{"compound": "Sc4GeS3", "space_group": "I4/mmm", "system": "(100) surface, 7.8 Å film", "method": "PBEsol", "surface energy [J/m2]": 0.71}
{"compound": "Co₅Fe₂Ge", "space_group": "Pbam", "system": "(100) face, 9.7 Å slab", "method": "r2SCAN", "surface energy [J/m2]": 2.20}
{"compound": "PtCaH₄", "space_group": "Immm", "system": "(100) face, 3.9 Å slab", "method": "PBEsol", "surface energy [J/m2]": 0.46}
{"compound": "HfNb2Si2", "space_group": "P4/mbm", "system": "(100) surface, 13.6 Å film", "method": "MS0", "remark": "doubtful: it includes the strain energy of another functional's geometry", "surface energy [J/m2]": 2.70}
{"compound": "CrAs2", "space_group": "Cmc21", "system": "(010) surface, 17.0 Å film", "method": "rSCAN", "remark": "doubtful: it includes the strain energy of another functional's geometry", "surface energy [J/m2]": 0.89}
{"compound": "Ni₂Co₂GeSi₃", "space_group": "Fmm2", "system": "(110) face, 4.4 Å slab", "method": "r2SCAN", "remark": "doubtful: it includes the strain energy of another functional's geometry", "surface energy [J/m2]": 1.23}
{"compound": "RbCs₂I₃", "space_group": "Immm", "system": "(100) face, 5.3 Å slab", "method": "HSE12s", "remark": "doubtful: it includes the strain energy of another functional's geometry", "surface energy [J/m2]": 0.13}
{"compound": "BiInNi₃", "space_group": "P-6m2", "system": "(11-20) face, 8.5 Å slab", "method": "LDA", "remark": "doubtful: it includes the strain energy of another functional's geometry", "surface energy [J/m2]": 1.07}
{"compound": "Ir₃VTi₂", "space_group": "P4/mmm", "system": "(101) face, 11.0 Å slab", "method": "BEEF-vdW", "remark": "doubtful: it includes the strain energy of another functional's geometry", "surface energy [J/m2]": 2.34}
{"compound": "SrLa2Sn2", "space_group": "P4/mbm", "system": "(100) surface, 9.0 Å film", "method": "HSE06", "remark": "doubtful: it includes the strain energy of another functional's geometry", "surface energy [J/m2]": 0.85}
{"compound": "ScY₄La₄", "space_group": "I4/mmm", "system": "(100) face, 10.6 Å slab", "method": "vdW-DF", "surface energy [J/m2]": 1.08}
{"compound": "SnPbK₂As₂", "space_group": "P3m1", "system": "(11-20) face, 6.3 Å slab", "method": "PBEsol", "surface energy [J/m2]": 0.39}